Simulation summary

We ran DD-RSH-CAM on Y incorporated on the Zn sublattice in cubic ZnTe and found that its nearest-neighbour Y–Te distance, charge state +1 is 2.86 angstrom, its yttrium displacement from the lattice site in the +1 charge state is 0.25 angstrom, its nearest-neighbour Y–Zn distance, charge state -1 is 2.82 angstrom and its yttrium displacement from the lattice site in the -1 charge state is 0.32 angstrom.
We ran r2SCAN+rVV10 on Y incorporated on the Mo sublattice in 2H-MoTe₂ and found that its nearest-neighbour Y–Te distance, charge state 0 is 2.91 angstrom, its yttrium displacement from the lattice site in the 0 charge state is 0.03 angstrom, its nearest-neighbour Y–Te distance, charge state -2 is 2.91 angstrom, its yttrium displacement from the lattice site in the -2 charge state is 0.06 angstrom, its nearest-neighbour Y–Te distance, charge state -3 is 2.90 angstrom and its yttrium displacement from the lattice site in the -3 charge state is 0.01 angstrom.